When a Si dangling-bond site (backing atoms Si, Si, O) with incorporated chlorine in the vicinity of the interface of HfSiO₄ with (001)-oriented Si (top interface HfSiO₄/Si(001), no. 1, 0.7 Å on the Si side) is calculated with HSE06 (remark: one site in one model; shallow levels aren't counted; a lower structure may be missing), the single stable charge state over the full range of EF in the Si gap is 0.00 e. We ran r2SCAN on interstitial Na near the Si₄O₅N₂/Si(001) interface (1.4 Å into the amorphous Si4O5N2 from interface 2, bonded to 6 O at charge +1) (remark: one site in one model; shallow levels aren't counted) and found that its single stable charge state over the full range of EF in the Si gap is 1 e. We ran r2SCAN on a Si dangling bond (backed by two O and one Si) with added CH3 near the interface of SiO2 on Si(001) (model 2) (in the amorphous SiO₂, 0.9 Å away from interface 1) (remark: one site in one model; shallow levels aren't counted; a lower structure may be missing; its depth differs with its charge) and found that its single stable charge state over the full range of EF in the Si gap is 0.00 e.